r2SCAN on r2SCAN+rVV10 geometries predicts that intact adsorbed AlCl3 on TiN(111), with a full layer of NH in the places of the next N (coverage 1.08 per nm²) (remark: an idealized termination; a bond of the surface opens) has a work function with the adsorbate of 4.92 eV.
r2SCAN on r2SCAN+rVV10 geometries gives intact adsorbed (1,3-cyclohexadiene)(methylcyclopentadienyl)iridium on bare Ir(111) slab (surface coverage 0.98 nm⁻²) (remark: partly dissociated, with a bond stretched by over 18%) a work function with the adsorbate of 3.88 eV.
r2SCAN on r2SCAN+rVV10 geometries predicts that the adsorbed product of the step NMe2* → NMe* + CH3* (earlier: NMe2 is adsorbed alone) on bare Co(0001) slab (surface coverage 1.19 nm⁻²) (remark: the product may have lower forms) has a work function with the adsorbate of 4.20 eV.
r2SCAN on r2SCAN+rVV10 geometries gives reacted Hf(NEt2)4 (turned into C16H41HfN4 (with H from the slab, with no bond to the surface)) on H/Ru(0001) (1 ML, fcc hollow) (surface coverage 0.63 nm⁻²) (remark: other products may be lower) a work function with the adsorbate of 3.00 eV.
r2SCAN on r2SCAN+rVV10 geometries gives reacted HCl (split into Cl (on Pt) and H (on Pt)) on bare Pt(111) slab (surface coverage 0.94 nm⁻²) (remark: other products may be lower) a work function with the adsorbate of 5.59 eV.
r2SCAN on r2SCAN+rVV10 geometries predicts that the adsorbed product of the step AlMe* → Al* + Me* (earlier: AlMe3 monomer dissociates at its bond to Me, then the fragment gives Me to the face) on bare W(110) slab (surface coverage 0.88 nm⁻²) (remark: the product may have lower forms) has a work function with the adsorbate of 3.93 eV.
r2SCAN on r2SCAN+rVV10 geometries gives reacted LaCp3 (split into C10H10La (on Cu) and C5H5 (on Cu)) on bare Cu(111) slab (surface coverage 1.14 nm⁻²) (remark: other products may be lower) a work function with the adsorbate of 3.70 eV.
r2SCAN on r2SCAN+rVV10 geometries predicts that reacted SiCl2 (split into Si (on Si and Ti) and 2 × Cl (on Ti)) on clean C54-TiSi2(001) (surface coverage 0.64 nm⁻²) (remark: the thin slab distorts; the surface is metastable, as it has a lower form; other products may be lower) has a work function with the adsorbate of 4.65 eV.